Simulation summary

The band of the antisymmetric N-C stretch of CH3 bonded to N (3 modes per cell) at the reacting site after the step La-O-H* + Hf(NMe2)4 → La-O-Hf(NMe2)3* + HNMe2 (earlier: LaCp3 binds at O-H and loses Cp as CpH, then H2O replaces the grafted group's Cp with OH, releasing CpH (twice)) on OH-terminated α-cristobalite SiO$_{2}$(101) with 4.9 single Si-OH groups per nm² (supercell cross-section 1.6 nm²) was studied in r2SCAN+rVV10 (remark: not checked against measurements; other bonds also changed, which the equation doesn't show; the product may have lower forms), where its infrared intensity (per cell, field normal to the surface) equals 34 km/mol.
The band of the Ge-H stretch of GeH2 bonded to Ge (mixed with the antisymmetric Ge-H stretch of GeH2 bonded to two Ge; the higher in wavenumber of 2 such; one mode per cell) at the reacting site after the step Ge2H6(g) → Ge2H5* + H* (at the two atoms of one dimer (bare Si and bare Ge)) on bare Si(001)-2×1 (supercell cross-section 2.4 nm²) was studied in rev-vdW-DF2 (remark: not checked against measurements; the product may have lower forms), where its infrared intensity (per cell, field normal to the surface) equals 1.5 km/mol.